{"formula": "HfNi6Sb", "sg": "P4/mmm, #123", "xc": "hybrid DFT (HSE06)", "DOS near EF (about ±0.4 eV) [states/eV per atom]": 0.350}